Calculated properties

Compound	Functional	Remark	Result
Sb₂TeSe₂(0001) (R3m)/SnSe(100) (Pnma) heterointerface	r2SCAN+rVV10 with HSE06 band edges	this method missed its lab check	valence-band edge of Sb₂TeSe₂ above that of SnSe -0.23 eV; conduction-band edge of Sb₂TeSe₂ above that of SnSe -0.87 eV
ZnS(0001)A (P6₃mc) [4H polytype]/CeO₂(111) (Fm3̄m) heterointerface	r2SCAN+rVV10 with HSE06 band edges	-	valence-band edge of ZnS above that of CeO₂ 1.73 eV; conduction-band edge of ZnS above that of CeO₂ 1.70 eV